DFT results

Compound; Symmetry; Case; Theory; Result
ZrFe; Cmcm; double counting: fixed, bands: r2scan, kelvin: 600; r²SCAN+DMFT at 600 K with a fixed double counting, paramagnetic; "PM-state E_gap (DMFT) 0.0 eV; largest persistent on-site moment along one axis in the paramagnetic DMFT solution 0.52 μB; largest equal-time local moment along one axis in DMFT 1.85 μB"
triclinic Y2Cr3S12(0 0 1) surface; P-1; -; r²SCAN; surface energy 0.22 J/m2